Computed values

r2SCAN-D4/SMD//B3LYP-D4 predicts that hydrolysis of Si(NH2)3–N(CH3)2 (a cluster mimicking SiCN) at the Si–N bond promoted by H3PO4(aq) (3 additional explicit water molecules, 1 M etchant, associative mechanism) (remark: this method missed its lab check; the change with temperature is unreliable; probably overstates the barrier, as another protonated group would leave first; ωB97M-V's Si-N barriers are far below those from measured etch rates) has a common logarithm of the transition-state theory (TST) rate per bond per second in 1 molar etchant at 80 °C of 0.9 and a common logarithm of the transition-state theory (TST) rate per bond per second in 1 molar etchant at 160 °C of 3.3.
ωB97M-V/C-PCM//B3LYP-D4 predicts that the aqueous cleavage of the Si-O bond of Si(CH3)3-OSi(OH)3 (a cluster model of a silylated oxide or low-k film) by acid hydrolysis with H3O⁺ (3 further explicit waters, etchant at 1 mol/L, direct path with no adduct) (remark: this method missed its lab check; the change with temperature is unreliable; probably too high, as the hydronium must stay beside the bond) has a common logarithm of the transition-state theory (TST) rate per bond per second in 1 molar etchant at 80 °C of -2.4 and a common logarithm of the transition-state theory (TST) rate per bond per second in 1 molar etchant at 160 °C of -1.3.
ωB97M-V/C-PCM//B3LYP-D4 predicts that the aqueous cleavage of the In-O bond of In(OH)2(H2O)-OZn(OH)(H2O)2 (a cluster model of an oxide of In, Ga, Zn or Sn, such as IGZO or ITO) by HF2⁻ (3 extra explicit H2O, [etchant] = 1 M, incoming ligand coordinates to the metal first) (remark: this method missed its lab check; the change with temperature is unreliable; the metal has fewer neighbors than in many solids, so may react far more easily than its film; the metal may hold too few waters; ωB97M-V's barriers on metals are below measured ones; forms with a further bridge, which can be much lower, were left out) has a common logarithm of the transition-state theory (TST) rate per bond per second in 1 molar etchant at 80 °C of 7.4.
r2SCAN-D4/SMD//B3LYP-D4 gives the neutral aqueous hydrolysis of SiH(SiH3)2-H (a molecular model of silicon) at the Si–H bond (1 further explicit water, in pure water, direct path with no adduct) (remark: this method missed its lab check; the change with temperature is unreliable) a base-10 logarithm of the per-bond Eyring rate (s⁻¹) in neat water at 80 °C of -9.6 and a base-10 logarithm of the per-bond Eyring rate (s⁻¹) in neat water at 160 °C of -6.8.
LC-ωPBE-D3(BJ)/SMD//B3LYP-D4 gives the aqueous reaction of H3PO4 with Si(NH2)2F–NHSiH3 (a molecular model of silicon nitride) to cleave the Si–N linkage (no further explicit waters, etchant at 1 mol/L, associative path) (remark: this method missed its lab check; the change with temperature is unreliable; probably overstates the barrier, as another protonated group would leave first; ωB97M-V's Si-N barriers are far below those from measured etch rates) a common logarithm of the transition-state theory (TST) rate per bond per second in 1 molar etchant at 80 °C of 4.4 and a common logarithm of the transition-state theory (TST) rate per bond per second in 1 molar etchant at 160 °C of 6.1.
LC-ωPBE-D3(BJ)/SMD//B3LYP-D4 predicts that the aqueous cleavage of the Ge-H bond of GeH2(GeH3)-H (a cluster model of germanium) by water (3 further explicit waters, in pure water, direct path with no adduct) (remark: this method missed its lab check; the change with temperature is unreliable; ωB97M-V's barriers for Ge and SiGe are far above those from measured etch rates) has a base-10 logarithm of the per-bond Eyring rate (s⁻¹) in neat water at 80 °C of -16.6 and a base-10 logarithm of the per-bond Eyring rate (s⁻¹) in neat water at 160 °C of -12.7.
LC-ωPBE-D3(BJ)/SMD//B3LYP-D4 predicts that hydrolysis of Si(OSiH3)3–OSiH3 (a cluster mimicking SiO2) at the Si–O bond promoted by H3PO4(aq) (with 3 extra water molecules treated explicitly, 1 mol L⁻¹ etchant, direct pathway involving no adduct) (remark: this method missed its lab check; the change with temperature is unreliable) has a common logarithm of the transition-state theory (TST) rate per bond per second in 1 molar etchant at 80 °C of -2.1 and a common logarithm of the transition-state theory (TST) rate per bond per second in 1 molar etchant at 160 °C of -1.6.
r2SCAN-D4/SMD//B3LYP-D4 gives the Si-Ge bond-breaking step in wet etching of SiGe (modeled by the SiH2(OH)-Ge(GeH3)3 cluster) by liquid water (direct mechanism in pure water, no adduct, 3 extra explicit H2O) (remark: this method missed its lab check; the change with temperature is unreliable; ωB97M-V's barriers for Ge and SiGe are far above those from measured etch rates) a base-10 logarithm of the per-bond Eyring rate (s⁻¹) in neat water at 80 °C of 2.9 and a base-10 logarithm of the per-bond Eyring rate (s⁻¹) in neat water at 160 °C of 3.2.